## Langmuir–Hinshelwood step cyclo[CCCHCHCHCH](a) + O(a) → cyclo[CCCCHCHCH](a) + OH(a) over Ir(111)
rev-vdW-DF2 results
C-H distance in the transition state (breaking bond): 1.42 Å
H-O distance in the transition state (forming bond): 1.27 Å
magnitude of the transition state's imaginary frequency (rigid slab): 1534 cm-1
net Bader charge on the adsorbate in the transition state: -0.95 e
zero-point correction to the forward barrier: -0.17 eV

## amorphous InZnO_x (In/Zn = 1/5), O atom (bonded to 1 In and 3 Zn; 3.42 Å from the defect) at an O vacancy (charge +2; the missing O was bonded to 3 In; nearest metals In at 2.1 Å, In at 2.3 Å, In at 2.9 Å, Zn at 2.9 Å and Zn at 3.1 Å)
HSE06 on r2SCAN geometries results
remark: such values missed their lab check; a learned potential made the glass; includes a lasting rearrangement of the glass
quadrupole coupling C_Q of ¹⁷O: -3.28 MHz

## hydroxylated monoclinic HfO2(-111), with 2.3 terminal OH and 2.3 bridging OH per nm², C atom (bonded to 3 H and Si; one of 2 alike) of intact adsorbed SiMe2(NMe2)2, coverage 0.76 per nm²
HSE06 ΔSCF on r2SCAN+rVV10 geometries results
remark: not checked against measurements
core-level C 1s binding-energy shift (relative to C bonded to 3 H and Si in gaseous SiMe2(NMe2)2): -0.13 eV

## AlN, Pd incorporated on the Al sublattice (Pd_{Al})
HSE06 hybrid DFT results
lowest stable charge: -3 e